DFT results

HSE06 run on triclinic Au2 Ba1 S1 Se3 Sn1 [P1, #1] finished: E_f = -0.82 eV atom⁻¹
HSE06 run on tetragonal S2 Se1 Te1 Zn4 [I-4, #82] finished: calculated energy gap = 2.49 eV
HSE06 run on Ru2Rh3CoAl6 [I4/mmm], neutral Ru-on-Al antisite (next to 2 Co, 4 Rh and 2 Ru), 24-atom cell, from the pure elements (remark: doubtful: it includes the strain energy of another functional's geometry) finished: defect formation energy = 2.15 eV
PBEsol run on cubic Cd1 Cu4 Yb1 [F-43m, #216] (remark: doubtful: the average over energy may be far from the value at the Fermi level itself, and can even change the other way) finished: DOS within ~0.4 eV of EF = 1.953 states/eV per atom
r2SCAN run on Y8Pt3PSe4 [R-3m], neutral Y vacancy (next to 1 P, 2 Pt and 3 Se), 32-atom cell finished: average outward breathing displacement of the defect's nearest neighbours = -0.053 angstrom, max. displacement of host atoms = 0.248 angstrom
vdW-DF3-opt1 run on cubic As1 Co1 Ni1(110) [F-43m, #216], t_film = 3.8 Å (remark: doubtful: it includes the strain energy of another functional's geometry) finished: specific surface energy = 1.58 J/m²
HSE06 run on SrGeF, (11-20) film, about 8 Å thick (on the ordered crystal's own axes), with Sn for the outermost Ge finished: calculated energy gap = 0.63 eV
PBEsol run on orthorhombic Al1 Ga1 P2 [Pmm2, #25], neutral Al_Ga (site 2 of 2), 48-atom supercell, referenced to the pure elements finished: defect formation energy = -0.32 eV
SevenNet-l3i5 (machine-learned potential) run on CaH2O2-II, neutral V_H (site 2 of 2), 40-atom supercell, referenced to the pure elements finished: defect formation energy = 2.65 eV
HSE06 run on CsSnF2Br [Cm], (010) surface, 10.7 Å film finished: CBM depth below vacuum = 2.05 eV
r2SCAN run on Cs2ZrI3Cl3 [Fmm2], Te substituting for Cl (site 2 of 2), 8.33% Te finished: net spin magnetic moment per cell = 1.001 μB, maximum atom-resolved spin moment = 0.432 μB
HSE06 run on hexagonal Si3 Ti2 [P6_3/mmc, #194], Mn_Ti, on 1 of 16 sublattice sites (remark: doubtful: it includes the strain energy of another functional's geometry) finished: substitutional energy = 1.59 eV
HSE06 run on tetragonal Mo1 Pt4 W1(110) [P4/mmm, #123], t_film = 5.8 Å (remark: doubtful: it includes the strain energy of another functional's geometry) finished: specific surface energy = 2.74 J/m²
r²SCAN+rVV10 run on tetragonal Ni1 V1(001) [P4/nmm, #129], t_film = 10.8 Å finished: calculated energy gap = 0.00 eV
r²SCAN+rVV10 run on Heusler MgNi2Sb, Mn_Ni, on 1 of 16 sublattice sites finished: substitutional energy = 0.51 eV
MACE-MPA-0 (machine-learned potential) run on tetragonal Co8 Ti1 [I4/mmm, #139], neutral V_Co (next to 11 Co and 1 Ti), in the titanium-rich limit, using a cell of 27 atoms finished: defect formation energy = 1.65 eV
PBEsol run on orthorhombic S2 Sc2 Te1 [Immm, #71] finished: CBM effective mass = 0.51 m_e
r2SCAN run on Pd6AgSb [P4/mmm], neutral Ag vacancy, 32-atom cell, from the pure elements finished: defect formation energy = 1.51 eV
r2SCAN run on ZnSe [Pmmn], (010) surface, 12.3 Å film finished: ionization energy = 5.87 eV; vs observed: ZnSe (F-43m): ionisation energy = 6.7 eV (approximate value)
r²SCAN+D3(BJ) run on orthorhombic S3 Se1 Sn1 Zr1 [Pmn2_1, #31], sheet, N = 3 layers (remark: doubtful) finished: CBM depth below vacuum = 6.17 eV
PBEsol run on hexagonal C3 Ga1 Hf4 [P6_3/mmc, #194], N_C (site 2 of 2), on 1 of 18 sublattice sites finished: DOS within ~0.4 eV of EF = 0.206 states/eV per atom
r2SCAN run on triclinic Al2 Mo1 Nb1 Ti1 [P-1, #2] finished: V/N = 16.1 Å^3/atom
PBEsol run on rhombohedral As1 N7 Pd4 [R3, #146] finished: calculated energy gap = 0.00 eV
r2SCAN run on tetragonal Mg1 N4 W1 Zn2(100) [I-42m, #121], t_film = 4.7 Å finished: CBM depth below vacuum = 5.04 eV
PBEsol+DMFT run on hexagonal B1 Fe4 Lu1 [P6/mmm, #191], P_B, on 1 of 6 sublattice sites finished: largest local d moment surviving at long times in the paramagnet = 1.536 μB, largest equal-time local magnetic moment of any d shell = 2.224 μB
PBEsol run on SrMgAuAg [R3m], (11-20) surface, 7.0 Å film finished: specific surface energy = 0.80 J/m²
HSE06 run on Sc5CuS8 [F-43m], neutral Cu-on-S antisite (next to 4 Sc), 28-atom cell finished: calculated largest gap near EF = 1.939 eV, calculated HOMO-LUMO gap = 0.000 eV
r²SCAN+SOC run on cubic Al1 Pd1 Ti1 Zn1(110) [F-43m, #216], t_film = 6.5 Å finished: E_vac − EF = 4.47 eV
r²SCAN+D3(BJ)-ATM run on TiAl2Cl8 [C2/c], neutral Ti vacancy, 44-atom cell finished: net spin magnetic moment per cell = 4 μB, maximum atom-resolved spin moment = 1.439 μB
TM run on AuSnSb [P213] (remark: doubtful: it includes the strain energy of another functional's geometry) finished: E_f = -0.11 eV atom⁻¹
PET-OMAD-S (machine-learned potential) run on tetragonal Pb3 Se2 Sn1 Te2 [P4mm, #99], In_Sn, on 1 of 4 sublattice sites (remark: doubtful: it includes the strain energy of another functional's geometry) finished: substitutional energy = 0.04 eV
HISS run on Ta8Nb3 [C2/m], (110) surface, 8.9 Å film finished: DOS within ~0.2 eV of EF = 0.871 states/eV per atom